DFT results

Formula & Space group & Theory & Modulus of elasticity in shear [GPa] & Young's modulus [GPa] \\
\hline
Cu2GaS3 & Cc & r2SCAN+rVV10 & 31 & 83 \\